Computed values

formula & symmetry & system & functional & remark & result \\
\hline
Ta2NiSe5(041) surface & Cmcm & terminated by Se (out of 3 Se) over Se, half a layer of Ta, Ni, Se, Ta, 3 Se, 2 Se (out of 3 Se) and Se & r2SCAN+rVV10 & - & workfunction 5.15 eV \\
monoclinic ZrO2 & - & oxygen-site hydrogen, Wyckoff 4e, x = 0.43, y = 0.17, z = 0.66 & r2SCAN with HSE06 band edges & - & ZPL energy for hole capture by the 0 charge state 4.61 eV; d_FC (hole capture, initial charge state 0) 0.77 eV; ⟨ħω⟩ (h⁺ capture, initial q = 0) 72 meV; lower bound on the HR factor for hole capture at charge 0 10.6; classical nonradiative hole-trapping barrier (defect charge 0 before capture) 4.84 eV; photoluminescence peak energy for radiative recombination of a valence-band hole with the defect in charge state 0 3.85 eV \\
Mg2V3O8(100) surface & C2/m & terminated by Mg over 2 O, from the bulk band edges & r2SCAN+U & - & electron affinity χ 3.38 eV \\
Ba(PF6)2 & P1 & - & r2SCAN+rVV10 & - & layer exfoliation energy 9.4 meV Å⁻²; E_exf 14 meV/atom; single-layer ionisation potential 11.09 eV; monolayer electron affinity 2.45 eV \\
Ba2TiSnO6 & Fm-3m & barium-site vacancy, optimal growth conditions for forming the defect & r2SCAN with HSE06 band edges & - & E_f(q = +2, E_F = E_VBM) 3.50 eV; E_f(q = 0, E_F = E_VBM) 4.86 eV; E_f(q = -1, E_F = E_VBM) 5.06 eV; E_f(q = -2, E_F = E_VBM) 5.75 eV \\
CuNbO3 & P21/c & electron self-trapping & r2SCAN meta-GGA & no self-trapped carrier was found & polaron stabilization energy 0.00 eV \\
CaSc4Rh5(001) surface & P4/mmm & terminated by half a layer of Ca over Rh & r2SCAN meta-GGA & - & surface formation energy 1.15 J/m^2 \\
rhombohedral LaFeO3(11-20) surface & - & terminated by 2 O over O & r2SCAN+U & - & surface formation energy 1.16 J/m^2 \\